Calculated properties

## wurtzite AlN with 41.7% Sc on the cation sublattice, (0001) film, -2% biaxial strain, one Al28Sc20N48 SQS, single-domain
r2SCAN results
remark: not checked against measurements
piezoelectric constant e33: 1.87 C/m²
piezoelectric constant e31: -0.75 C/m²
piezoelectric constant e15: -0.35 C/m²
e31,eff of a substrate-clamped thin film: -1.85 C/m²

## α-cristobalite SiO2(101) slab bearing 4.9 single silanols (≡Si-OH) per square nanometer of surface, band of the bend of OH bonded to Si (the lower in wavenumber of 2 such; one mode per cell) at the reacting site after the step O-SiH3* + H2O → O-SiH2(OH)* + H2 (earlier: SiH3(NiPr2) binds at O-H and loses NiPr2 as HNiPr2), cell area 1.6 nm²
r²SCAN+rVV10 results
remark: not checked against measurements; the product may have lower forms
IR intensity per cell with the field normal to the surface: 25 km/mol

## gas-phase ion-pair formation e⁻ + Mo(C4H6)(CO) → Mo(CO)⁻ + 1,3-C4H6⁺ + e⁻, ligand: butadiene
ωB97M-V//ωB97X-D3(BJ) results
remark: not checked against measurements; the double hybrid and the other functionals disagree; a ground state's spin is unsure; spin-contaminated
thermodynamic threshold (T = 0 K): 10.72 eV

## F_i in low-density a-InGaZnO4 (ρ = 5.24 g/cm³), q = -1, μ_3-fluoride, In–F = 2.20, 2.30, 2.60 Å
r2SCAN results
remark: a learned potential made the glass
wavenumber of the highest harmonic normal mode of the defect in a frozen host: 320 1/cm
net Bader charge of that fluorine atom: -0.81 e